Calculated properties

## amorphous InGaZnO4, Zn atom (bonded to 4 O at 1.91 to 2.11 Å), defect-free, quenched sample 2
r²SCAN results
remark: such values missed their lab check; a learned potential made the glass
⁶⁷Zn quadrupolar coupling constant C_Q: -23.4 MHz
EFG asymmetry parameter η: 0.81